Simulation summary

BaSr3SnS5 in Cm by r²SCAN (remark: doubtful: the cell and its end members may not have kept one structure) => mixing enthalpy with respect to I4/m Sr4SnS5 and I4/m Ba4SnS5 9.484 meV atom⁻¹